First-principles data

When the formation of 2 O* from surface-bound O$_2$ on the (0001) facet of Ru with an adlayer of 1.9 acetylacetonate ligands per nm² (1.59 nm² cell, acac: acetylacetonate) is calculated with optB88-vdW//rev-vdW-DF2 (remark: not checked against measurements; an adsorbed state may be short-lived), the reaction energy (each species adsorbed separately) is -3.20 eV.

When the etch step (*Si)SiHCl2 → *SiH + SiCl2(g) (SiCl2 leaving) on H/Si(111) at a coverage of one H on every top-layer Si atom (1.15 nm² supercell) is calculated with HSE06-D3(BJ)//r²SCAN+rVV10 with a CCSD(T) cluster correction (remark: r2SCAN+rVV10 missed its lab check on desorption), the reaction energy (to the separated products) is 1.98 eV and the desorption energy of the gaseous product is 0.36 eV.

When the reaction RuO4 → RuO3* + O* at a full inhibitor layer of aniline (bound by aniline → C6H6N* + ½ H2; 5.4 per nm²), less one molecule per cell, on bare Cu(111) (1.48 nm² cell) is calculated with optB88-vdW//r²SCAN+rVV10 (remark: not checked against measurements), the reaction energy (from the separated reactants to the adsorbed products) is -1.50 eV.

We ran rev-vdW-DF2 on the elementary step CH$_3$N* + * → CH$_2$N* + H* on Mo(111) (remark: not checked against measurements) and found that its reaction energy (each species adsorbed separately) is -0.24 eV.

When the reaction O-H* + ZrCp(NMe2)3 → O-Zr(C5H5)(NMe2)2* + HNMe2 (with further changes of bonds; ZrCp(NMe2)3 = (cyclopentadienyl)tris(dimethylamido)zirconium) on amorphous SiO$_2$ with 4.1 OH per 100 Å² of surface (1.45 nm² surface unit cell) is calculated with ωB97M-V//r²SCAN+rVV10 (remark: not checked against measurements; one patch of a glass that a learned potential made; the gaseous product is hardly bound there; the slab has a lower form), the reaction energy (from the separated reactants to the adsorbed products) is -2.17 eV.

We ran r²SCAN+rVV10 on the etch step *IrO + *O → IrO2(g) (the Ir is an adatom, and takes O from the terrace) on Ir(111) with 3.9 O/nm² on the terrace (surface unit cell of 1.02 nm²) (remark: not checked against measurements; the open-shell product is less sure) and found that its reaction energy (to the separated products) is 4.11 eV and its desorption energy of the gaseous product is 3.77 eV.

When the reaction [C6H6N]* + TiCl4 → Cl* + [C6H6N]TiCl3 at a full inhibitor layer of aniline (bound by aniline + OH* → C6H6N* + H2O; 2.7 per nm²), less one molecule per cell, on amorphous TiO$_2$ with 4.1 OH per 100 Å² of surface (1.46 nm² surface unit cell) is calculated with rev-vdW-DF2//r²SCAN+rVV10 (remark: not checked against measurements; in the adsorbed product the ligand only bridges to the surface; one patch of a glass that a learned potential made), the reaction energy (from the separated reactants to the adsorbed products) is -0.83 eV.

When the reaction C2H3O2* + H* → AcOH at a full inhibitor layer of acetic acid (bound by AcOH + OH* → C2H3O2* + H2O; 5.4 per nm²) on amorphous Al$_2$O$_3$ with 7.2 OH per 100 Å² of surface (1.11 nm² surface unit cell) is calculated with HSE06-D3(BJ)//r²SCAN+rVV10 (remark: r2SCAN+rVV10 missed its lab check on layers' densities and losses; one patch of a glass that a learned potential made; the slab has a lower form), the reaction energy (to the adsorbed products) is 1.32 eV.

We ran RPBE//r²SCAN+rVV10 on the reaction Mo(NtBu)2(NMe2)2 → C12H29MoN4* + H* (by C-H scission; Mo(NtBu)2(NMe2)2 = bis(tert-butylimido)bis(dimethylamido)molybdenum) on bare W(110) (1.48 nm² cell) (remark: not checked against measurements) and found that its reaction energy (from the separated reactants to the adsorbed products, with the surface annealed) is -1.37 eV.

When the reaction BuPO3H2 → O2P(OH)Bu* + H* (by O-H scission, with the H going to the surface's N; BuPO3H2 = butylphosphonic acid) on bare cubic TaN(100), distorted (1.54 nm² surface unit cell) is calculated with RPBE//r²SCAN+rVV10 (remark: not checked against measurements; a structure isn't fully relaxed; its electronic state is in doubt; the ideal slab's distortion is peculiar to this cell), the reaction energy (from the separated reactants to the adsorbed products) is -1.90 eV.

When the reaction Ru(tmm)(CO)3 → Ru(tmm)(CO)2* + CO (Ru(tmm)(CO)3 = tricarbonyl(trimethylenemethane)ruthenium) at a full inhibitor layer of (dimethylamino)trimethylsilane (bound by SiMe3(NMe2) + H* → SiC3H9* + C2H7N; 2.5 per nm²), less one molecule per cell, on amorphous HfO2 with 6.7 OH per nm² (1.19 nm² cell) is calculated with HSE06-D3(BJ)//r²SCAN+rVV10 (remark: not checked against measurements; one patch of a glass that a learned potential made), the reaction energy (from the separated reactants to the adsorbed products) is 0.32 eV and the reaction energy (from the separated reactants to the separated products) is 0.63 eV.

We ran RPBE//rev-vdW-DF2 on the elementary step CCHCH$_2$O* + * → CCHCHO* + H* on Co(0001) (remark: not checked against measurements) and found that its reaction energy (each species adsorbed separately) is -0.32 eV.

When the reaction AlH3* → AlH2* + H* on Rh(111) is calculated with RPBE//rev-vdW-DF2 (remark: this method puts whole depositions too far uphill; a bond is so stretched that an adsorbate may be little more than its pieces), the reaction energy (each species adsorbed separately) is -0.04 eV.

When the surface step MoOCl$_4$* + H* ⟶ MoOCl$_3$* + HCl* on Mo$_5$Si$_3$(110) terminated by Si is calculated with optB88-vdW//rev-vdW-DF2 (remark: this method puts whole depositions too far uphill; a bond is so stretched that an adsorbate may be little more than its pieces), the reaction energy (each species adsorbed separately) is 0.69 eV.

We ran HSE06-D3(BJ)//r²SCAN+rVV10 on the reaction Mo(NMe2)4 → Mo(NMe2)3* + NMe2* (with one of the surface's OH2 pulled off it and onto the Mo in the product's settled form; Mo(NMe2)4 = tetrakis(dimethylamido)molybdenum) on amorphous Ta$_2$O$_5$ with 4.7 OH per 100 Å² of surface (1.27 nm² surface unit cell) (remark: not checked against measurements; one patch of a glass that a learned potential made; the slab has a lower form) and found that its reaction energy (from the separated reactants to the adsorbed products, with the surface annealed) is -1.58 eV.

When the reaction SiH2Br2* → SiH2Br* + Br* on Si-terminated tetragonal MoSi2(112) is calculated with r²SCAN+rVV10//rev-vdW-DF2 (remark: not checked against measurements), the reaction energy (each species adsorbed separately) is -1.40 eV.